{"compound": "Heusler Rh2CuSn", "method": "DFT (PBEsol)", "magnetic moment [Bohr magnetons per atom]": 0.00}
{"compound": "4H-SiC, doped with 10^20.5 cm⁻³ Al, grown at 2200 °C with anion share 1", "method": "VASP (PBEsol)", "log10 hole carrier concentration (cm-3)": 20.50, "supersaturation Δμ [eV]": -0.202}
{"compound": "Ce2Hf4W9Re3", "space_group": "No. 164", "method": "DFT (PBE)", "density [g/cm^3]": 15.75, "energy above the lowest-energy combination of other phases [meV atom⁻¹]": 80, "atomization energy per atom [eV per atom]": 7.50, "Fermi-level density of states [per eV per atom]": 0.78}
{"compound": "ZrBH", "space_group": "No. 166", "method": "DFT (PBEsol)", "atomic volume [Å3/atom]": 9.5}
{"compound": "RbSrPd4", "space_group": "No. 216", "system": "species: H2", "method": "r2SCAN meta-GGA", "negative of the reaction energy for H2 uptake [eV per molecule]": 1.43, "gravimetric H2 uptake in the first step [%]": 0.05}
{"compound": "ZrTaTe4", "space_group": "No. 12", "method": "r²SCAN+rVV10", "density [g/cm^3]": 7.49, "energy above the lowest-energy combination of other phases [meV atom⁻¹]": 40, "atomization energy per atom [eV per atom]": 4.76, "Fermi-level density of states [per eV per atom]": 0.46}
{"compound": "NbSe3", "space_group": "P21/m", "measured": "NbSe3 (monoclinic, Pm): density = 6.406 g/cm³", "method": "vdW-DF-cx", "density [g/cm^3]": 6.56, "energy above the lowest-energy combination of other phases [meV atom⁻¹]": 27, "Fermi-level density of states [per eV per atom]": 0.29}
{"compound": "Zn2ScO2N", "space_group": "No. 166", "method": "HSE06+D3", "atomic volume [Å3/atom]": 11.5}
{"compound": "Cd(IO3)2", "space_group": "I-4", "method": "r²SCAN+rVV10", "E_form [eV per atom]": -0.57}
{"compound": "Hf9Pb4C6", "space_group": "No. 166", "system": "(0001) face", "method": "r²SCAN+rVV10", "specific surface energy [J/m^2]": 0.29}
{"compound": "La2NiI", "space_group": "No. 62", "method": "r²SCAN+rVV10", "atomic volume [Å3/atom]": 29.8}
{"compound": "La2Pd2Cd", "space_group": "P4/mbm", "method": "r²SCAN+rVV10", "density [g/cm^3]": 8.24, "energy above the lowest-energy combination of other phases [meV atom⁻¹]": -20, "atomization energy per atom [eV per atom]": 4.51, "Fermi-level density of states [per eV per atom]": 0.60}
{"compound": "NaYTiO4", "space_group": "No. 113", "method": "r2SCAN meta-GGA", "EST (hole) [eV]": 0.83, "self-trapped hole level depth [eV]": 2.04}
{"compound": "CdTe-based alloy (ZnTe fraction: 50%, dopant: As, doping level: 10^18.2/cm³, growth temp.: 700 °C, anion share: 0.1)", "method": "HSE (33% exact exchange) with PBEsol spin-orbit shift", "acceptor ionization energy EA [eV]": 0.0651}
{"compound": "L21 Au2ZrIn", "system": "(331) face", "method": "r2SCAN meta-GGA", "specific surface energy [J/m^2]": 1.08}
{"compound": "CaCuSb", "space_group": "No. 129", "method": "r2SCAN meta-GGA", "magnetic moment [Bohr magnetons per atom]": 0.00}